compound	space group	functional	result
Ba4PtAu	C2/c	r2SCAN+rVV10	platinum electric field gradient (V$_{zz}$) -2.61 ×10²¹ V/m²; (V$_{xx}$ − V$_{yy}$)/V$_{zz}$ at the Pt site 0.17; gold electric field gradient (V$_{zz}$) 3.23 ×10²¹ V/m²; (V$_{xx}$ − V$_{yy}$)/V$_{zz}$ at the Au site 0.44; magnitude of the Au quadrupole coupling constant 42.8 MHz; frequency of the uppermost Au NQR line 22.1 MHz
LaY2Sb2	P4/mbm	r2SCAN+rVV10	antimony electric field gradient (V$_{zz}$) -6.68 ×10²¹ V/m²; (V$_{xx}$ − V$_{yy}$)/V$_{zz}$ at the Sb site 0.84; magnitude of the Sb quadrupole coupling constant 87.7 MHz; frequency of the uppermost Sb NQR line 23.8 MHz
orthorhombic SrAuGa$_{2}$Ge	Imm2, orthorhombic	DFT (r2SCAN)	gold electric field gradient (V$_{zz}$) -6.63 ×10²¹ V/m²; (V$_{xx}$ − V$_{yy}$)/V$_{zz}$ at the Au site 0.87
monoclinic La$_{4}$InGa	C2/m, monoclinic	DFT (r2SCAN)	gallium electric field gradient (V$_{zz}$) 4.95 ×10²¹ V/m²; (V$_{xx}$ − V$_{yy}$)/V$_{zz}$ at the Ga site 0.58
monoclinic Sr$_{2}$PtSn$_{2}$	C2/m, monoclinic	DFT (r2SCAN)	platinum electric field gradient (V$_{zz}$) 14.7 ×10²¹ V/m²; (V$_{xx}$ − V$_{yy}$)/V$_{zz}$ at the Pt site 0.19
monoclinic Ag$_{3}$HgCl$_{6}$	P2$_{1}$/c, monoclinic	r2SCAN+rVV10	mercury electric field gradient (V$_{zz}$) 14.8 ×10²¹ V/m²; (V$_{xx}$ − V$_{yy}$)/V$_{zz}$ at the Hg site 0.87; magnitude of the Hg quadrupole coupling constant 139 MHz; frequency of the uppermost Hg NQR line 77.6 MHz
orthorhombic Ca$_{2}$Ir$_{2}$Sn	Immm, orthorhombic	DFT (r2SCAN)	iridium electric field gradient (V$_{zz}$) -20.7 ×10²¹ V/m²; (V$_{xx}$ − V$_{yy}$)/V$_{zz}$ at the Ir site 0.05
orthorhombic HgCd$_{2}$Te$_{3}$	Cmc2$_{1}$, orthorhombic	r2SCAN+rVV10	mercury electric field gradient (V$_{zz}$) 0.29 ×10²¹ V/m²; (V$_{xx}$ − V$_{yy}$)/V$_{zz}$ at the Hg site 0.62; magnitude of the Hg quadrupole coupling constant 2.71 MHz; frequency of the uppermost Hg NQR line 1.44 MHz
orthorhombic BaIrSb$_{2}$	Cmcm, orthorhombic	r2SCAN+rVV10	iridium electric field gradient (V$_{zz}$) -6.56 ×10²¹ V/m²; (V$_{xx}$ − V$_{yy}$)/V$_{zz}$ at the Ir site 0.59
monoclinic Ca$_{8}$Pt$_{2}$In	C2/m, monoclinic	DFT (r2SCAN)	platinum electric field gradient (V$_{zz}$) -4.63 ×10²¹ V/m²; (V$_{xx}$ − V$_{yy}$)/V$_{zz}$ at the Pt site 0.78
monoclinic Y$_{4}$RuIr	C2/c, monoclinic	DFT (r2SCAN)	iridium electric field gradient (V$_{zz}$) 16.6 ×10²¹ V/m²; (V$_{xx}$ − V$_{yy}$)/V$_{zz}$ at the Ir site 0.66
orthorhombic Ni$_{2}$Pt	Cmcm, orthorhombic	DFT (r2SCAN)	platinum electric field gradient (V$_{zz}$) 4.26 ×10²¹ V/m²; (V$_{xx}$ − V$_{yy}$)/V$_{zz}$ at the Pt site 0.12
Cs2Cu2HgCl6	C2/m	r2SCAN+rVV10	mercury electric field gradient (V$_{zz}$) 8.05 ×10²¹ V/m²; (V$_{xx}$ − V$_{yy}$)/V$_{zz}$ at the Hg site 0.13; magnitude of the Hg quadrupole coupling constant 75.3 MHz; frequency of the uppermost Hg NQR line 37.8 MHz
orthorhombic MoRh$_{4}$Ir	Cmmm, orthorhombic	DFT (r2SCAN)	iridium electric field gradient (V$_{zz}$) -5.22 ×10²¹ V/m²; (V$_{xx}$ − V$_{yy}$)/V$_{zz}$ at the Ir site 0.57
hexagonal Ir$_{2}$Sn$_{3}$	P6$_{3}$/mmc, hexagonal	DFT (r2SCAN)	iridium electric field gradient (V$_{zz}$) -21.8 ×10²¹ V/m²; (V$_{xx}$ − V$_{yy}$)/V$_{zz}$ at the Ir site 0.00; magnitude of the Ir quadrupole coupling constant 430 MHz; frequency of the uppermost Ir NQR line 215 MHz
orthorhombic YbPt	Pnma, orthorhombic	DFT (r2SCAN)	platinum electric field gradient (V$_{zz}$) 14.5 ×10²¹ V/m²; (V$_{xx}$ − V$_{yy}$)/V$_{zz}$ at the Pt site 0.42
tetragonal La$_{15}$YIn$_{4}$	P4/mmm, tetragonal	DFT (r2SCAN)	yttrium electric field gradient (V$_{zz}$) -2.01 ×10²¹ V/m²; (V$_{xx}$ − V$_{yy}$)/V$_{zz}$ at the Y site 0.00
monoclinic Sr$_{8}$Pd$_{2}$N	C2/m, monoclinic	r2SCAN+rVV10	nitrogen electric field gradient (V$_{zz}$) -1.07 ×10²¹ V/m²; (V$_{xx}$ − V$_{yy}$)/V$_{zz}$ at the N site 0.76; magnitude of the N quadrupole coupling constant 0.531 MHz; frequency of the uppermost N NQR line 0.499 MHz
IrAgGa4	Cmmm	DFT (r2SCAN)	iridium electric field gradient (V$_{zz}$) 11.0 ×10²¹ V/m²; (V$_{xx}$ − V$_{yy}$)/V$_{zz}$ at the Ir site 0.72; magnitude of the Ir quadrupole coupling constant 216 MHz; frequency of the uppermost Ir NQR line 117 MHz
orthorhombic MoCo$_{2}$Ir	Cmcm, orthorhombic	DFT (r2SCAN)	iridium electric field gradient (V$_{zz}$) -3.73 ×10²¹ V/m²; (V$_{xx}$ − V$_{yy}$)/V$_{zz}$ at the Ir site 0.02; magnitude of the Ir quadrupole coupling constant 73.5 MHz; frequency of the uppermost Ir NQR line 36.8 MHz
VPd6Au	P4/mmm	DFT (r2SCAN)	gold electric field gradient (V$_{zz}$) 3.90 ×10²¹ V/m²; (V$_{xx}$ − V$_{yy}$)/V$_{zz}$ at the Au site 0.00
tetragonal Sr$_{2}$IrPd$_{3}$As$_{4}$	P$\bar{4}$m2, tetragonal	DFT (r2SCAN)	iridium electric field gradient (V$_{zz}$) -5.52 ×10²¹ V/m²; (V$_{xx}$ − V$_{yy}$)/V$_{zz}$ at the Ir site 0.00
monoclinic Pd$_{3}$PtGe$_{4}$	Pm, monoclinic	DFT (r2SCAN)	platinum electric field gradient (V$_{zz}$) 7.13 ×10²¹ V/m²; (V$_{xx}$ − V$_{yy}$)/V$_{zz}$ at the Pt site 0.17
orthorhombic Pt$_{3}$GeBi$_{2}$	Cmcm, orthorhombic	DFT (r2SCAN)	germanium electric field gradient (V$_{zz}$) -5.44 ×10²¹ V/m²
monoclinic MgHgSe$_{2}$	P2$_{1}$/m, monoclinic	r2SCAN+rVV10	mercury electric field gradient (V$_{zz}$) 55.0 ×10²¹ V/m²; (V$_{xx}$ − V$_{yy}$)/V$_{zz}$ at the Hg site 0.70
Ca6Pd3Pt	P21/m	DFT (r2SCAN)	platinum electric field gradient (V$_{zz}$) -18.2 ×10²¹ V/m²; (V$_{xx}$ − V$_{yy}$)/V$_{zz}$ at the Pt site 0.75
tetragonal Na$_{2}$HgF$_{4}$	I4$_{1}$/amd, tetragonal	DFT (r2SCAN)	mercury electric field gradient (V$_{zz}$) 27.4 ×10²¹ V/m²; (V$_{xx}$ − V$_{yy}$)/V$_{zz}$ at the Hg site 0.00
tetragonal La$_{5}$PtCu$_{2}$	I4/mcm, tetragonal	DFT (r2SCAN)	platinum electric field gradient (V$_{zz}$) -15.2 ×10²¹ V/m²; (V$_{xx}$ − V$_{yy}$)/V$_{zz}$ at the Pt site 0.00
Na2AuSb2	C2/m	r2SCAN+rVV10	gold electric field gradient (V$_{zz}$) 17.8 ×10²¹ V/m²; (V$_{xx}$ − V$_{yy}$)/V$_{zz}$ at the Au site 0.71; magnitude of the Au quadrupole coupling constant 235 MHz; frequency of the uppermost Au NQR line 127 MHz
BaCaPt4	F-43m	DFT (r2SCAN)	platinum electric field gradient (V$_{zz}$) -27.2 ×10²¹ V/m²; (V$_{xx}$ − V$_{yy}$)/V$_{zz}$ at the Pt site 0.00
rhombohedral Pu$_{2}$Os$_{3}$Si	R$\bar{3}$m, rhombohedral	DFT (r2SCAN)	osmium electric field gradient (V$_{zz}$) -22.9 ×10²¹ V/m²; (V$_{xx}$ − V$_{yy}$)/V$_{zz}$ at the Os site 0.70; magnitude of the Os quadrupole coupling constant 477 MHz; frequency of the uppermost Os NQR line 258 MHz
monoclinic CuFeIrO$_{6}$	C2/c, monoclinic	r2SCAN+U	iridium electric field gradient (V$_{zz}$) 13.9 ×10²¹ V/m²; (V$_{xx}$ − V$_{yy}$)/V$_{zz}$ at the Ir site 0.57; magnitude of the Ir quadrupole coupling constant 275 MHz; frequency of the uppermost Ir NQR line 144 MHz